Calculated properties

Compound	System	Theory	Remark	Result
interstitial H near the interface of nitrided SiO2 on Si(110)	0.5 Å into the amorphous SiO2 from interface 1, bonded to 1 N at charge +1, bonded to 1 Si at charge -1	TASK	one site in one model; the H stays a proton, with its electrons on the stack's own atoms; the same calculation in HSE06 missed its lab check	effective correlation energy U (charge 0) -0.72 eV
amorphous multicomponent oxide with In, Ga and Zn cations in a mole ratio of 2:1:3	Zn atom (bonded to 4 O; 2.08 Å from the defect) at an O vacancy (charge 0; the missing O was bonded to 1 Ga and 2 Zn; nearest metals Ga at 1.4 Å, Zn at 1.5 Å, Zn at 2.1 Å, Zn at 3.1 Å and In at 3.5 Å)	r²SCAN	not checked against measurements; a learned potential made the glass; with the core hole its sign may differ	initial-state Zn 1s binding-energy shift (relative to its element's mean in the defect-free film) 0.46 eV; initial-state Zn 1s binding-energy shift (relative to the same atom without the defect) 0.66 eV